amorphous In-Ga-Zn-O (In:Ga:Zn = 3:1:1), O atom (of a hydroxyl; neighbours In at 2.20 Å (which has 5 O), In at 2.26 Å (5 O), In at 2.36 Å (4 O); H at 0.972 Å; 0.97 Å from the defect) at an O vacancy holding two H (charge +2; as one H on metal and a hydroxyl; the missing O was bonded to 2 In and 2 Zn; nearest metals In at 2.0 Å, Zn at 2.2 Å, In at 2.4 Å, Zn at 2.7 Å and Zn at 3.1 Å) / HSE06 on r²SCAN geometries (remark: such values missed their lab check; a learned potential made the glass) / C_Q(¹⁷O) -5.01 MHz / ηQ 0.48
MoSi2 in I4/mmm, free-standing 1.17 nm thick (001) film, 9 atomic layers, both faces Si-terminated and cut 1.29 Å above the next Mo layer, 300 K, current along [110] / PBEsol + non-self-consistent spin-orbit coupling on rescaled r²SCAN geometries (remark: not checked against measurements) / Sharvin conductance per unit width 3.80 G₀/nm / ballistic Landauer conductance per cross-sectional area G/A 0.252 ×10¹⁵ S/m² / ballistic conductance per unit area relative to bulk 2.08 / conductivity relative to bulk at the same constant relaxation time 1.80